Computed values

With r2SCAN + spin-orbit coupling, we obtain for kutnahorite (CaMnC2O6) an anisotropy constant K of 0.0029 MJ/m³ and a MAE of 0.0020 meV per magnetic atom.
Calculations on Co2Zr3 (space group Immm, No. 71) with r2SCAN + spin-orbit coupling yield an anisotropy constant K of 0.0005 MJ/m³ and a MAE of 0.0001 meV per magnetic atom.
Calculations on Fe4TaZr3 (space group P4/mmm, No. 123) with r2SCAN + spin-orbit coupling yield an anisotropy constant K of 1.08 MJ/m³.
With r2SCAN + spin-orbit coupling, we obtain for MnK2Br4Cl2 (space group C2/m, No. 12) an anisotropy constant K of 0.38 MJ/m³ and a MAE of 0.59 meV per magnetic atom.